Computed values

Formula  Symmetry  System  Theory  Result
Ni8As2P  C2/m, monoclinic  (001)-plane biaxial strain: -0.8%  r2SCAN  longest P bond length in the first coordination shell 2.283 Å; out-of-plane strain normal to (001) 0.991 %
MoPO5  C2/c, monoclinic  at 6 GPa  r2SCAN  longest P bond length in the first coordination shell 1.530 Å; relative volume variation -8.530 %
YP5  P21/m, monoclinic  under uniaxial strain of +1% in the [100] direction  HSE06  longest P bond length in the first coordination shell 2.198 Å; mean lateral strain ε_lat -0.164 %
In3Ga2P2As3  Imm2, orthorhombic  (010)-plane biaxial strain: -3.6%  HSE06  longest P bond length in the first coordination shell 2.534 Å; out-of-plane strain normal to (010) 2.670 %
MoAsP  Pca21, orthorhombic  (001)-plane biaxial strain: +1%  r2SCAN  longest P bond length in the first coordination shell 2.519 Å; out-of-plane strain normal to (001) -0.654 %
MoP2  Cmc21, orthorhombic  -  r2SCAN  longest P bond length in the first coordination shell 2.160 Å
beta-Li3PO4  Pmn21  -  PBEsol  longest P bond length in the first coordination shell 1.556 Å
TaP  Cmcm, orthorhombic  (001)-plane biaxial strain: +1%  r2SCAN  longest P bond length in the first coordination shell 2.887 Å; out-of-plane strain normal to (001) 0.250 %